First-principles data

[r2SCAN+rVV10] tin tungsten selenide (SnWSe4) (P2/m) (remark: doubtful: the cell and its end members may not have kept one structure): energy of mixing ΔE_mix (reference states: SnSe2 and WSe2, both in space group P-3m1) = 54.87 meV atom⁻¹